With r2SCAN meta-GGA, we obtain for a (001) film of HfGe (about 10 Å thick) an electron work function of 3.6 eV. With GGA-PBEsol, we obtain for the CdZr (1 1 0) surface (space group P4/nmm) (thickness t = 8.7 Å) an electron work function of 3.8 eV. With r²SCAN+D3(BJ)-ATM, we obtain for the (10-11) surface of Ti4C (space group R-3m) (5.1 Å film) an electron work function of 3.8 eV. Calculations on the (10-10) surface of MgYAl (space group P63/mmc) (8.7 Å film) with GGA-PBEsol yield an electron work function of 3.6 eV. Calculations on the Co$_{5}$Pd (10$\bar{1}$0) surface (space group P$\bar{3}$m1) (thickness t = 6.6 Å) with HSE06 hybrid DFT (remark: doubtful: the cells may be in different spin or electronic states, so their differences needn't come from the stated change) yield an electron work function of 4.4 eV. Calculations on a (110)-oriented film of LaNi$_{3}$Zn$_{2}$ (film thickness ~12 Å, plane indexed on the ordered lattice, Co replacing the outermost Ni atoms) with HSE06 hybrid DFT (remark: doubtful) yield an electron work function of 3.5 eV. With r2SCAN meta-GGA, we obtain for the NiRu$_{2}$Sc$_{3}$Sn$_{3}$ (10$\bar{1}$0) surface (space group P$\bar{6}$2m) (thickness t = 19.2 Å) an electron work function of 3.9 eV. With HSE06 hybrid DFT, we obtain for the BiGePd (1 0 0) surface (space group C2/m) (thickness t = 17.5 Å) an electron work function of 4.2 eV.